First-principles data

1. tetragonal GaSr2VO6 (#123): PET-MAD-S 1.6 (machine-learned potential) Voigt–Reuss–Hill shear modulus 108.4 GPa, Young's modulus (Voigt–Reuss–Hill average) 268.6 GPa, second-order elastic constant C11 315.7 GPa, second-order elastic constant C12 113.3 GPa, second-order elastic constant C13 108.9 GPa, second-order elastic constant C33 256.4 GPa
2. rhombohedral GaAl3As3Bi (#160): LDA Voigt–Reuss–Hill shear modulus 35.24 GPa, Young's modulus (Voigt–Reuss–Hill average) 89.38 GPa, second-order elastic constant C11 116.7 GPa, second-order elastic constant C12 43.91 GPa, second-order elastic constant C13 31.89 GPa, second-order elastic constant C33 129.7 GPa